Within G0W0@r2SCAN + r2SCAN relaxation energies, As substituting for Al in ordered In<sub>0.5</sub>Al<sub>0.5</sub>P [#115] (remark: not converged with the cell's size; not checked against measurements) is found to have a transition level ε(2+/+) measured from the VBM of 0.77 eV, a transition level ε(+/0) measured from the VBM of 1.14 eV and an acceptor ionization energy (0/−) of 2.23 eV.

The reaction Si-H + NH3 → Si-NH2 + H2 of one molecule with one Si-H bond in silicon-rich amorphous SiN:H network in which H makes up 13% of the atoms (Si<sub>52</sub>N<sub>56</sub>H<sub>16</sub> cell) (at one 1.49 Å bond picked for a low product, with the attacked Si bonded to 1 H, 2 N and 1 Si, and the leaving H to 1 Si) was studied in r2SCAN+rVV10 (remark: barely checked against measurements; the glass is a bond-switching model; probably about 0.2 eV too low, to judge by coupled cluster on molecules), where its relative TS energy ΔE<sub>TS</sub> (w.r.t. the gas-phase reactant and guest-free glass) equals 0.71 eV and its E<sub>a</sub> (from the molecule's lowest state next to the bond) equals 1.19 eV.

Within r2SCAN-D4//rev-vdW-DF2, gaseous Ga2(C7H17N2O)2(Me)4 in the saturated vapor over solid Ga2(C7H17N2O)2(Me)4 (C7H17N2O has SMILES CN(C)CC([O-])CN(C)C) (molecular crystal, P-1 symmetry, 1 formula unit per primitive cell, putative structure isotypic with the In analogue, ordered stand-in for a disordered structure) (remark: the same calculation in rev-vdW-DF2 missed its lab check on differences between like compounds; melting and decomposition are ignored; this method overstates metal-organics' vapor pressures, on average over tenfold) is found to have a mole fraction x at the 1 Torr vapor-pressure temperature of 0.017.

The vacancy-C pair (V<sub>O</sub>–C<sub>O</sub>) in alpha-quartz O<sub>2</sub>Si (net magnetization 2 μB (q = 0), 1 μB (q = -1)) was studied in DFT-HSE06 (remark: the spin is unsure), where its acceptor ionization energy (0/−) equals 4.36 eV and its transition level ε(0/−) measured down from the CBM equals 3.46 eV.

Within r2SCAN on HSE06 geometries, Au on Si's site next to interstitial Fe in diamond cubic Si [Fd-3m] (charge -1, spin 2, about Cs symmetry, nucleus: Au with 4 Si at 2.32 to 2.44 Å and 1 Fe at 2.53 Å, part of the defect, 2.53 Å from the atom with the most spin) (remark: the ground state is unsure) is found to have a ∫(ρ↑ − ρ↓) dV over the atom's Voronoi cell of 0.142 electrons.

F trapped at a vacancy of Ta in TaB2 [P6/mmm] (F next to 1 B, host B displaced off the lattice sites) was studied in r2SCAN+rVV10 on rescaled r2SCAN geometries (remark: not checked against measurements; the real crystal is probably full of vacancies, unlike this ideal one), where its E<sub>b</sub> of interstitial F to the vacancy (no ZPE, E<sub>b</sub> > 0 for attraction) equals 3.70 eV and its vacancy trap binding energy for the fluorine interstitial (attraction positive, r2SCAN ZPVE included) equals 3.68 eV.

Within DFT-r2SCAN, the H-Ti pair (H<sub>i</sub>–Ti<sub>Mg</sub>) in MgO [#225] (charge +1, atom: Mg with 1 H at 1.92 Å and 6 O at 2.05 to 2.26 Å, 1.9 Å from the defect) is found to have a QTAIM atomic charge of Mg in the ground state of 1.67 e and a shift in the QTAIM atomic charge of Mg from its value in the defect-free crystal of 0.00 e.

Within DFT-r2SCAN, an O atom (bonded to 4 In; 2.79 Å from the defect) at an O vacancy with one H 2.3 Å away (charge -1; as H on metal; the missing O was bonded to 3 In; the metals nearest to the vacant site are In at 1.3 Å, In at 2.0 Å, In at 2.5 Å, In at 3.7 Å and In at 3.8 Å) in amorphous In-Ga oxide (In:Ga = 3:1) (remark: such values missed their lab check; a learned potential made the glass; the structure isn't a minimum in HSE06; it may ionize in a larger cell; metals trap two of the electrons, and in HSE06 such forms are almost never as stable as charge +1) is found to have an oxygen-17 quadrupolar coupling C_Q of -3.39 MHz and a quadrupolar asymmetry of 0.54.

Within r2SCAN molecular dynamics, one impact of a neutral 50 eV Ar atom on bare Al(100) surface (incidence: normal, aim offset: 0.1 Å from the highest Al, impact parameters: 0.10 Å (Al, top) and 1.90 Å (Al, 2.1 Å below top), slab: 0 K) (remark: the slab is thin for this impact; one trajectory, not a mean) is found to have an E<sub>kin</sub>(reflected Ar) of 2.46 eV, a kinetic energy of reflected argon normalised to its impact energy (E/E<sub>0</sub>) of 4.9 %, an off-normal exit angle of the reflected Ar projectile of 2 ° and an Ar scattering angle on reflection (0 = undeflected) of 178 °.

One impact of a neutral 25 eV Ar atom on fluorinated monoclinic HfO<sub>2</sub>(-111) at a coverage of 18.3 F nm⁻² (off-normal angle 55°, line of incidence missing F at 1.2 Å above the top by 1.85 Å and F at 0.9 Å above the top by 0.91 Å, substrate at 0 K, z measured downward from the highest host atom, z < 0 above) was studied in r2SCAN molecular dynamics (remark: the total energy wasn't well conserved; one trajectory, not a mean), where its projectile's kinetic energy 165.5 fs into the simulation equals 3.10 eV.

Ge substituting for Te in cubic TeZn (net charge -2 e) was studied in DFT-r2SCAN, where its off-center displacement of Ge equals 0.01 Å.

a free-standing (101) film of 8 cation layers cut from non-polar orthorhombic (Pbcn) Hf0.5Zr0.5O2 (indexed on a 4.9 × 5.7 × 5.2 Å cell, Hf and Zr in alternate planes, with 3 H2O taken up on each face per 41 Å² cell) was studied in r2SCAN+rVV10 (remark: not checked against measurements; sensitive to the arrangement of H; the k-mesh can miss a band edge), where its ionisation potential averaged over the two faces equals 6.21 eV, its electron affinity χ (two-surface average) equals 1.21 eV and its calculated E<sub>g</sub> (counting any surface states) equals 5.01 eV.

Within HISS, near-interface oxygen vacancy in a-HfO<sub>2</sub>/a-SiO<sub>2</sub>, structural model 2 (1.8 Å into the amorphous HfO2 from interface 1, total charge 0, reaction: among the atoms of the O vacancy + H2, a step that breaks Hf-O, Hf-O, Hf-H, Hf-H, Hf-O and Hf-O and forms Hf-H, Hf-H, Hf-O and Hf-H) (remark: one path at one site in one model; a more direct path may be much lower; not checked against measurements) is found to have an apparent activation energy relative to the separated neutral site and gas-phase H<sub>2</sub> of -0.48 eV.

Within r2SCAN with half a core hole, an O atom (neighbours Ga at 1.90 Å (which has 4 O), Ga at 1.92 Å (4 O), In at 2.08 Å (4 O); 2.44 Å from the defect) at an O vacancy (charge 0; the missing O was bonded to 3 Ga; nearest metals Ga at 1.4 Å, Ga at 1.7 Å, Ga at 2.0 Å, Ga at 3.3 Å and Ga at 3.7 Å) in amorphous In-Ga-Zn oxide (In:Ga:Zn = 1:4:1) (remark: such values missed their lab check; a learned potential made the glass; includes a lasting rearrangement of the glass) is found to have a change in oxygen K-edge X-ray absorption onset energy from that of the same atom without the defect of 0.64 eV and an O K-edge XANES centroid shift (same atom, with defect minus without) of -0.69 eV.

An O atom (bonded to 2 In and 2 Ga; to 2 In and 1 Ga without the defect; 3.32 Å from the defect) at an O vacancy with one H 3.4 Å away (charge -1; as H on metal; the missing O was bonded to 2 In, 1 Ga and 1 Zn; the metals nearest to the vacant site are In at 1.5 Å, In at 1.8 Å, In at 2.6 Å, In at 2.8 Å and Ga at 3.4 Å) in amorphous In-Ga-Zn oxide (In:Ga:Zn = 2:3:1) was studied in LAK on r2SCAN geometries (remark: such values missed their lab check; a learned potential made the glass; metals trap two of the electrons, and in HSE06 such forms are almost never as stable as charge +1), where its oxygen-17 quadrupolar coupling C_Q equals -3.36 MHz.

the decomposition of surface-bound CF<sub>4</sub> to surface-bound CF<sub>3</sub> and fluorine adatom on W(110) was studied in harmonic transition-state theory on RPBE//rev-vdW-DF2, where its log10 k<sub>fwd</sub> (s⁻¹) at 200 °C equals -2.0, its log10 k<sub>fwd</sub> (s⁻¹) at 300 °C equals 0.6, its log10 k<sub>fwd</sub> (s⁻¹) at 400 °C equals 2.5, its log10 k<sub>b</sub> (s⁻¹ per site, unit coverages) at 300 °C equals -7.8 and its base-10 logarithm of the reactive sticking coefficient at 300 °C equals -14.8.

Within PBEsol on rescaled r2SCAN geometries, a freestanding 0.59-nm-diameter nanowire oriented along the [10-10] direction of Ti [#194] (8 atoms/cell, 300 K, I ∥ wire axis) (remark: not checked against measurements; partly reconstructed from the ideal cut) is found to have a G<sub>ball</sub> (ΔE<sub>F</sub> = -0.2 eV) of 3.22 G₀, a G<sub>ball</sub> (ΔE<sub>F</sub> = -0.1 eV) of 2.40 G₀, a G<sub>ball</sub> (ΔE<sub>F</sub> = +0.1 eV) of 1.18 G₀ and a G<sub>ball</sub> (ΔE<sub>F</sub> = +0.2 eV) of 1.18 G₀.

Within DFT-r2SCAN, a Zn atom (bonded to 4 O; 3.47 Å from the defect) at an O vacancy holding one H (charge +1; as H on metal; the missing O was bonded to 2 Ga and 2 Zn; nearest metals Ga at 1.8 Å, Ga at 1.9 Å, Zn at 2.5 Å, Zn at 2.7 Å and Zn at 3.3 Å) in a-InGaZnO (In:Ga:Zn = 1:1:4) (remark: such values missed their lab check; a learned potential made the glass; includes a lasting rearrangement of the glass) is found to have a ⁶⁷Zn quadrupole coupling C_Q (eQV_zz/h) of -6.7 MHz and a quadrupolar asymmetry of 0.77.

the homogeneous gas-phase protolytic reaction between B(CH<sub>3</sub>)<sub>3</sub> and N<sub>2</sub>H<sub>4</sub> producing B(CH<sub>3</sub>)<sub>2</sub>(NHNH<sub>2</sub>) and CH<sub>4</sub> was studied in ωB97M-V//ωB97X-D3(BJ), where its Eckart tunneling coefficient of the highest-lying transition state at 100 °C equals 5.8, its Eckart tunneling coefficient of the highest-lying transition state at 200 °C equals 2.6, its Eckart tunneling coefficient of the highest-lying transition state at 300 °C equals 1.9 and its Eckart tunneling coefficient of the highest-lying transition state at 400 °C equals 1.6.

Within LAK on r2SCAN geometries, an O atom (bonded to 4 Zn; 3.29 Å from the defect) at an O vacancy (charge 0; the missing O was bonded to 1 In and 3 Zn; nearest metals Zn at 1.7 Å, Zn at 1.8 Å, In at 2.2 Å, Zn at 2.7 Å and In at 3.0 Å) in amorphous In-Zn oxide (In:Zn = 1:2) (remark: such values missed their lab check; a learned potential made the glass; it may ionize in a larger cell; includes a lasting rearrangement of the glass) is found to have an oxygen-17 quadrupolar coupling C_Q of 1.75 MHz.

the reaction Ni(PF3)* → Ni* + PF3* on Ni-terminated δ-Ni2Si(100) (axes b < a < c) precovered with 15.3 Si per nm² (1.05 nm² cell) was studied in harmonic transition-state theory on rev-vdW-DF2 (remark: this method missed its lab check on clean surfaces' barriers), where its log10 k<sub>fwd</sub> (s⁻¹) at 200 °C equals 2.7, its log10 k<sub>fwd</sub> (s⁻¹) at 300 °C equals 4.6, its log10 k<sub>fwd</sub> (s⁻¹) at 400 °C equals 6.0 and its log10 k<sub>b</sub> (s⁻¹ per site, unit coverages) at 300 °C equals 9.7.

Within RPBE//rev-vdW-DF2, the reaction chd* → cyclo[CH2CHCHCHCHCH]* + H* on Rh(111) precovered with 1.9 (MeCp) per nm² (1.57 nm² cell, chd: 1,3-cyclohexadiene) (remark: the saddle is mainly another motion than the bond's breaking; the clean surface's cell may differ in width; the clean surface's value is doubtful) is found to have a TS energy shift, covered minus clean surface, gas-referenced of 0.73 eV.

Within r2SCAN+rVV10, the reaction Si-O + H2S → Si-SH + H-O of one molecule with one Si-O bond in phosphosilicate glass (P/Si molar ratio 0.125, simulated as Si<sub>32</sub>P<sub>4</sub>O<sub>74</sub>) (post-reaction structure for a 1.62 Å scissile bond chosen as representative, where the attacked silicon had 4 O ligands and the leaving oxygen bound 2 Si at 148° to the bond) (remark: the glass is a bond-switching model) is found to have an attacked-Si Bader charge of 3.13 e, a QTAIM charge of the leaving O atom of -1.46 e, a Bader charge on the S atom of the molecule of -0.60 e and a Bader charge q(H) of the transferred atom of 0.66 e.

A Ta atom (bonded to 5 O at 1.83 to 2.14 Å; 2.4 Å from the defect's centre; 3.3 Å into the amorphous Ta2O5 from the electrode's outer plane) at an O vacancy (1.9 Å into the amorphous Ta2O5 from the electrode's outer plane) in a stack of TiN(001)/a-Ta<sub>2</sub>O<sub>5</sub>/TiN(001) (+5.2 O/nm²) was studied in LAK ΔSCF on r2SCAN geometries (remark: atoms' shifts narrowly missed their lab check; one small model of the interface; a lower structure may be missing; a final state screened by an electron from the metal, up to 1 eV under the poorly screened one), where its ΔE<sub>B</sub>(Ta 4f) relative to the same atom in the defect-free system equals 0.06 eV.

The reaction Si-O + H2O → Si-OH + H-O of one molecule with one Si-O bond in TiSi<sub>2</sub>O<sub>6</sub> glass (3 typical bonds, averaged) was studied in r2SCAN on r2SCAN+rVV10 geometries (remark: barely checked against measurements; a learned potential made the glass; probably about 0.2 eV too low, to judge by coupled cluster on molecules; the search is unsure in glasses with a metal; at some sites the attacked bond doesn't fully break; at some sites a higher saddle may lie on the way), where its relative TS energy ΔE<sub>TS</sub> (w.r.t. the gas-phase reactant and guest-free glass) equals 1.28 eV.

Within DFT-r2SCAN, Zn<sub>2</sub>SnO<sub>4</sub> (P<sub>4122</sub>):Ta_Sn 25%, 3.1×10²¹ cm⁻³ (periodic arrangement of neutral dopant atoms, cell size and shape as in the undoped r2SCAN bulk) (remark: not checked against measurements) is found to have a mean stress-free linear lattice strain of 0.437 %, a c-axis lattice strain upon cell relaxation of 0.234 %, a lattice strain ε<sub>⊥c</sub> for an unconstrained cell of 0.538 %, a linear lattice dilation per unit dopant density of 1.42 Å3 and a calculated band gap change due to dopant-induced lattice strain alone of -0.048 eV.

Within rev-vdW-DF2, the reaction Al(Cp)* → Al* + (Cp)* on Al-terminated NiAl(100) (remark: this method missed its lab check; an adsorbate's ring lies on the surface, and has nearly left its metal; the barrier may be far too high, as the path may not begin at the reactant's lowest pose) is found to have an activation energy from the adsorbed reactant of 0.59 eV.

the aqueous conversion of [Pb(H3SiO4)(OH)(H2O)2] (seesaw, singlet, ligand bound by 1 O, protonated at O ×3) to [Pb(H2SiO4)(H2O)] (trigonal pyramidal, singlet, ligand bound by 2 O, protonated at O ×2) (balanced by liquid water; ligand, in any protonation state: silicate) was studied in ωB97M-V/SMD//B3LYP-D4 with no outer waters (remark: not checked against measurements), where its standard free energy change ΔG° at 25 °C equals 11.0 kJ/mol.

Within DFT-r2SCAN, an O atom (bonded to 2 Ga and 1 Zn; 2.90 Å from the defect) at an O vacancy (charge +2; the missing O was bonded to 1 Ga and 2 Zn; nearest metals Zn at 2.2 Å, Ga at 2.7 Å, Zn at 2.8 Å, Zn at 3.0 Å and Ga at 3.5 Å) in amorphous InGaZnO4 (cooled at 3 K/ps) (remark: not checked against measurements; a learned potential made the glass; includes a lasting rearrangement of the glass; without the cell's charged background, about 0.2 eV higher per unit of positive charge; with the core hole its sign may differ) is found to have an initial-state ΔBE(O 1s) vs. the O mean in the defect-free film of 0.85 eV and an initial-state contribution to the O 1s binding energy shift, referenced to the same atom with no defect present of 0.74 eV.

An O atom (bonded to 1 In and 2 Ga; 3.83 Å from the defect) at an O vacancy (charge +2; the missing O was bonded to 2 In and 1 Ga; nearest metals Ga at 2.2 Å, In at 2.5 Å, Ga at 2.5 Å, In at 2.9 Å and In at 3.5 Å) in amorphous InGaO_x (In/Ga = 1/2) was studied in HSE06 on r2SCAN geometries (remark: such values missed their lab check; a learned potential made the glass), where its oxygen-17 quadrupolar coupling C_Q equals 3.41 MHz.

the reaction Cu(P(CH3)3)(acac)* → Cu(CH3C(O)CHC(CH2)O)(P(CH3)3)* + H* on Al-terminated θ-CuAl2(001) precovered with 2.7 CH3CH(CH2)CH3 per nm² (1.83 nm² cell, acac: acetylacetonate) was studied in rev-vdW-DF2 (remark: the surface itself rearranges; the layer rearranges into a higher form than its reference, and a lower one may exist; the search may have missed a lower arrangement of the layer), where its length of the breaking C-H bond in the transition state equals 1.69 Å, its modulus of the imaginary harmonic frequency of the transition structure on a rigid slab equals 1153 1/cm, its transition-state net Bader charge of the adsorbate equals -3.66 e and its zero-point energy correction to the forward activation energy equals -0.21 eV.

Within r2SCAN+rVV10 with HSE06 band edges, an interstitial Ru atom in ordered AlSb<sub>0.75</sub>As<sub>0.25</sub> [#215] (ordered alloy, chemical potentials referenced to the elemental phases) (remark: a lower state may be missing; not checked against measurements) is found to have an energy of defect formation with the Fermi level at the gap centre of 1.82 eV and a q minimizing the formation energy E<sub>f</sub>(q) at E<sub>F</sub> = E<sub>g</sub>/2 above the VBM of 1 e.